Simulation summary

Q: What does r2SCAN give for Ga₄Li₃AsTe₆ [R3]?
A: The cell volume per atom is 28.4 Å³ per atom.